Q: What does r2SCAN-D4/SMD//B3LYP-D4 give for the aqueous reaction S(O)2(OH)(OOH) + GeH(OH)2(SiH3) → H2SO4 + GeH(OH)2(OSiH3) (undissociated molecules at 1 mol/L in pure water, no explicit solvent) (remark: checked against only a few measurements)?
A: The Gibbs energy of reaction at 25 °C is -462.4 kJ/mol.

Task: estimate the ωB97M-V/C-PCM//B3LYP-D4 result for the aqueous reaction H3PO4 + Zr(OH)3(OZrF(OH)2) → ZrF(OH)2(OP(O)(OH)2) + Zr(OH)4 (undissociated molecules at 1 mol/L in pure water, no explicit solvent) (remark: checked against only a few measurements).
Answer: Gibbs energy of reaction at 25 °C -1.6 kJ/mol

Task: estimate the r2SCAN-D4/SMD//B3LYP-D4 result for the aqueous reaction H3PO4 + In(OH)2(NHInF(OH)(H2O))(H2O) → P(O)(OH)2(OInF(OH)(H2O)) + In(OH)2(NH2)(H2O) (undissociated species, c = 1 mol/L, pure H2O as implicit solvent only) (remark: checked against only a few measurements).
Answer: Gibbs energy of reaction at 25 °C -34.8 kJ/mol

Q: What does r2SCAN-D4/SMD//B3LYP-D4 give for the aqueous reaction with reactants HBr and AlCl₂(SbH₂)(H₂O) and products AlBrCl₂(H₂O) and SbH₃ (undissociated species, c = 1 mol/L, pure H2O as implicit solvent only) (remark: checked against only a few measurements)?
A: The Gibbs energy of reaction at 25 °C is -109.5 kJ/mol.

Q: What does ωB97M-V/C-PCM//B3LYP-D4 give for the aqueous reaction with reactants H₂O₂ and Si(OH)₃(SbH₂) and products H₂O and Si(OH)₃(OSbH₂) (undissociated species, c = 1 mol/L, pure H2O as implicit solvent only) (remark: checked against only a few measurements)?
A: The Gibbs energy of reaction at 25 °C is -425.6 kJ/mol.

Q: What does PBE0-D3(BJ)/SMD//B3LYP-D4 give for the reaction of Zr(OH)₃(OZrF₂(OH)) with H₂O in water to yield ZrF₂(OH)₂ and Zr(OH)₄ (undissociated species, c = 1 mol/L, pure H2O as implicit solvent only) (remark: checked against only a few measurements)?
A: The Gibbs energy of reaction at 25 °C is 6.5 kJ/mol.

Task: estimate the LC-ωPBE-D3(BJ)/SMD//B3LYP-D4 result for the aqueous reaction with reactants Si(OH)(CH₃)(OSiH₃)₂ and H₂O₂ and products Si(OH)(OCH₃)(OSiH₃)₂ and H₂O (undissociated species, c = 1 mol/L, pure H2O as implicit solvent only) (remark: checked against only a few measurements).
Answer: Gibbs energy of reaction at 25 °C -321.4 kJ/mol

Task: estimate the LC-ωPBE-D3(BJ)/SMD//B3LYP-D4 result for the aqueous reaction with reactants HF and SiF(OH)(GeH₃)₂ and products SiF₂(OH)(GeH₃) and GeH₄ (undissociated species, c = 1 mol/L, pure H2O as implicit solvent only) (remark: checked against only a few measurements; the continuum hydrates HF too weakly).
Answer: Gibbs energy of reaction at 25 °C -132.5 kJ/mol

Task: estimate the PBE0-D3(BJ)/SMD//B3LYP-D4 result for the aqueous reaction with reactants HF and Si(SiH₃)₃(NHSiH₃) and products SiF(SiH₃)₃ and SiH₃(NH₂) (undissociated species, c = 1 mol/L, pure H2O as implicit solvent only) (remark: checked against only a few measurements; the continuum hydrates HF too weakly).
Answer: Gibbs energy of reaction at 25 °C -50.4 kJ/mol

Q: What does r2SCAN-D4/SMD//B3LYP-D4 give for the reaction of Zr(OH)₃(OZrF₂(OH)) with H₂O₂ in water to yield ZrF₂(OH)(OOH) and Zr(OH)₄ (undissociated species, c = 1 mol/L, pure H2O as implicit solvent only) (remark: checked against only a few measurements)?
A: The Gibbs energy of reaction at 25 °C is 0.1 kJ/mol.

Task: estimate the ωB97M-V/SMD//B3LYP-D4 result for the aqueous reaction with reactants H₂O and GeF₂(OH)(SiH₃) and products GeF₂(OH)₂ and SiH₄ (undissociated species, c = 1 mol/L, pure H2O as implicit solvent only) (remark: checked against only a few measurements).
Answer: Gibbs energy of reaction at 25 °C -9.3 kJ/mol and electronic energy of reaction 5.8 kJ/mol

Task: estimate the PBE0-D3(BJ)/SMD//B3LYP-D4 result for the aqueous reaction SiF3(CH2Cl) + H2O → CH3Cl + SiF3(OH) (undissociated molecules at 1 mol/L in pure water, no explicit solvent) (remark: checked against only a few measurements).
Answer: Gibbs energy of reaction at 25 °C -106.2 kJ/mol

Task: estimate the ωB97M-V/SMD//B3LYP-D4 result for the reaction between HCl and Ga(OH)₂(NHGaF(OH)(H₂O))(H₂O) in water yielding Ga(OH)₂(NH₂)(H₂O) and GaFCl(OH)(H₂O) (undissociated species, c = 1 mol/L, pure H2O as implicit solvent only) (remark: checked against only a few measurements).
Answer: Gibbs energy of reaction at 25 °C -65.8 kJ/mol and electronic energy of reaction -58.0 kJ/mol

Q: What does ωB97M-V/SMD//B3LYP-D4 give for the aqueous reaction with reactants H₂O₂ and AlCl₂(PH₂)(H₂O) and products H₂O and AlCl₂(OPH₂)(H₂O) (undissociated species, c = 1 mol/L, pure H2O as implicit solvent only) (remark: checked against only a few measurements)?
A: The Gibbs energy of reaction at 25 °C is -407.2 kJ/mol and the electronic energy of reaction is -421.2 kJ/mol.

Task: estimate the LC-ωPBE-D3(BJ)/SMD//B3LYP-D4 result for the aqueous reaction with reactants SiF₃(CH₂SiH₃) and S(O)₂(OH)(OOH) and products SiF₃(OCH₂SiH₃) and H₂SO₄ (undissociated species, c = 1 mol/L, pure H2O as implicit solvent only) (remark: checked against only a few measurements).
Answer: Gibbs energy of reaction at 25 °C -312.7 kJ/mol

Task: estimate the ωB97M-V/SMD//B3LYP-D4 result for the solution-phase reaction CH₃C(O)OOH + Si(OH)₃(Si(GeH₃)(SiH₃)₂) → CH₃COOH + Si(OH)₃(OSi(GeH₃)(SiH₃)₂) (solvent: water) (undissociated species, c = 1 mol/L, pure H2O as implicit solvent only) (remark: checked against only a few measurements).
Answer: Gibbs energy of reaction at 25 °C -516.2 kJ/mol and electronic energy of reaction -521.1 kJ/mol

Task: estimate the r2SCAN-D4/SMD//B3LYP-D4 result for the reaction of Si(OH)₃(Ge(GeH₃)₃) with HF in water to yield SiF(OH)₃ and GeH(GeH₃)₃ (undissociated species, c = 1 mol/L, pure H2O as implicit solvent only) (remark: checked against only a few measurements; the continuum hydrates HF too weakly).
Answer: Gibbs energy of reaction at 25 °C -134.9 kJ/mol

Q: What does ωB97M-V/SMD//B3LYP-D4 give for the aqueous reaction with reactants HF and GeF₂(OH)(SiH₃) and products GeF₃(OH) and SiH₄ (undissociated species, c = 1 mol/L, pure H2O as implicit solvent only) (remark: checked against only a few measurements; the continuum hydrates HF too weakly)?
A: The Gibbs energy of reaction at 25 °C is -13.9 kJ/mol and the electronic energy of reaction is -7.0 kJ/mol.

Q: What does ωB97M-V/SMD//B3LYP-D4 give for the aqueous reaction Si(NH2)2(NHSiH3)2 + H2O2 → SiH3(NH2) + Si(NH2)2(OOH)(NHSiH3) (undissociated molecules at 1 mol/L in pure water, no explicit solvent) (remark: checked against only a few measurements)?
A: The Gibbs energy of reaction at 25 °C is -24.5 kJ/mol and the electronic energy of reaction is -15.4 kJ/mol.

Task: estimate the ωB97M-V/SMD//B3LYP-D4 result for the aqueous reaction HF + Sc(OH)2(OScCl2(H2O))(H2O) → ScFCl2(H2O) + Sc(OH)3(H2O) (undissociated molecules at 1 mol/L in pure water, no explicit solvent) (remark: checked against only a few measurements; the continuum hydrates HF too weakly).
Answer: Gibbs energy of reaction at 25 °C -19.4 kJ/mol and electronic energy of reaction -0.3 kJ/mol

Q: What does ωB97M-V/C-PCM//B3LYP-D4 give for the aqueous reaction with reactants S(O)₂(OH)(OOH) and GeH₂(OH)(SiH₃) and products H₂SO₄ and GeH₂(OH)(OSiH₃) (undissociated species, c = 1 mol/L, pure H2O as implicit solvent only) (remark: checked against only a few measurements)?
A: The Gibbs energy of reaction at 25 °C is -470.3 kJ/mol.

Task: estimate the ωB97M-V/SMD//B3LYP-D4 result for the aqueous reaction CH3C(O)OOH + H12OSi6 (SMILES O[SiH]1[SiH2][SiH2][SiH2][SiH2][SiH2]1) → CH3COOH + H12O2Si6 (SMILES O[SiH]1O[SiH2][SiH2][SiH2][SiH2][SiH2]1) (undissociated molecules at 1 mol/L in pure water, no explicit solvent) (remark: checked against only a few measurements).
Answer: Gibbs energy of reaction at 25 °C -517.4 kJ/mol and electronic energy of reaction -526.4 kJ/mol

Q: What does LC-ωPBE-D3(BJ)/SMD//B3LYP-D4 give for the reaction between HCl and Sc(OH)₂(NHScCl₂(H₂O))(H₂O) in water yielding Sc(OH)₂(NH₂)(H₂O) and ScCl₃(H₂O) (undissociated species, c = 1 mol/L, pure H2O as implicit solvent only) (remark: checked against only a few measurements)?
A: The Gibbs energy of reaction at 25 °C is -81.8 kJ/mol.

Task: estimate the ωB97M-V/C-PCM//B3LYP-D4 result for the aqueous reaction HCl + Al(OH)2(OAlCl2(H2O))(H2O) → AlCl3(H2O) + Al(OH)3(H2O) (undissociated molecules at 1 mol/L in pure water, no explicit solvent) (remark: checked against only a few measurements).
Answer: Gibbs energy of reaction at 25 °C 26.0 kJ/mol